Mg5ZnO6 (#10), -1.2% uniaxial deformation along [001] by HSE06@PBE -> computed E_g 5.33 eV
LaYAl2O6 (#123), biaxial ε_∥ = -1.5%, (001) plane by PW91 -> computed E_g 2.90 eV
AgCu2Al (#187) by PBE -> computed E_g 0.00 eV
HfCu (P-6m2), on the lattice of TiCu by PBE -> computed E_g 0.00 eV